Simulation summary

ScLu2AlO6 in C2/m | r2SCAN+D3(BJ)-ATM | theoretical E_gap: 4.56 eV
TiMoCAs in P-6m2, same cell size and shape as TiNbCAs | SCAN | theoretical E_gap: 0.00 eV
CdZnSe2 in P-4m2, (001) in-plane biaxial strain of +2%, no out-of-plane cell relaxation | DFT (PBEsol) (remark: doubtful) | ε_∞ (isotropic average): 9.101 | long-wavelength refractive index n_∞ averaged over polarisation directions: 3.017
Zr3S4Te2 in P3m1, under biaxial strain of -1% in the (0001) plane | r2SCAN+D3(BJ) | atomic volume: 25.0 Å^3/atom
BaAsF in Cmcm, under biaxial strain of +1% in the (001) plane | r2SCAN meta-GGA | theoretical E_gap: 0.00 eV
FeMo3Al2 in P3m1 | DFT-LDA (remark: not the ground state) | density of electronic states g(E) within roughly 0.4 eV on either side of the Fermi level: 0.733 states/eV per atom | spin polarization ratio near the Fermi energy: 15.00 % | maximum atom-resolved spin moment: 1.605 μ_B
Mg4STe3 in Cm, under biaxial strain of +2% in the (001) plane | PBEsol+D3(BJ) | atomic volume: 29.5 Å^3/atom
Na2SnGeCl6 in R3 | r2SCAN meta-GGA | ε_∞ (isotropic average): 2.820 | long-wavelength refractive index n_∞ averaged over polarisation directions: 1.679 | birefringence Δn (n_e − n_o): -0.023
CdI3 in C2 | DFT (PBEsol) | lattice parameter a: 12.84 Å | unit-cell parameter b: 6.675 Å | lattice parameter c: 9.367 Å | theoretical density: 4.753 g cm⁻³ | ⟨d_NN⟩: 2.805 Å | conventional unit cell angle β: 120.9 degrees
Y2BiO2 in I4/mmm | DFT (PBEsol) | heat of formation: -2.77 eV per atom
ZrPt2 in Immm, same cell size and shape as NbPt2 | HSE06 hybrid DFT | lowest zone-center optical phonon frequency (negative if imaginary): 103.8 cm-1
GaB2P2Sb in P3m1 | PET-OMat-S (machine-learned potential) | modulus of rigidity (Hill average): 69.40 GPa | VRH Young's modulus: 168.8 GPa | elastic stiffness c11: 186.9 GPa | elastic stiffness c12: 50.26 GPa | elastic stiffness c13: 46.15 GPa | elastic stiffness c33: 238.0 GPa
Ti6Te3Se in Amm2 | rVV10 | density of electronic states g(E) within roughly 0.4 eV on either side of the Fermi level: 0.878 states/eV per atom | modulus of rigidity (Hill average): 29.82 GPa | VRH Young's modulus: 74.69 GPa | highest Gamma-point phonon wavenumber of the calculated cell: 297.5 cm-1 | ΔH_mix relative to Ti3Te2 (I4/mmm) and Ti3Se2 (I4/mmm): 5.933 meV/atom | VRH Poisson's ratio: 0.253
PtAgCuAl in P4_2/mmc | DFT (PBEsol) (remark: doubtful) | lattice parameter c: 7.154 Å
Cd3SeTe2 in C2/c | DFT (PBEsol) | density of electronic states g(E) within roughly 0.4 eV on either side of the Fermi level: 0.366 states/eV per atom
zincblende CdSe | PET-MAD-S 1.6 (machine-learned potential) | orientation-averaged phonon thermal conductivity at room temperature: 10.29 W/(m·K) | isotopically pure lattice thermal conductivity κ_pure at room temperature, averaged over x, y and z: 10.67 W/(m·K) [observed: CdSe (hexagonal, P63mc): thermal conductivity = 0.09 W/(cm K)]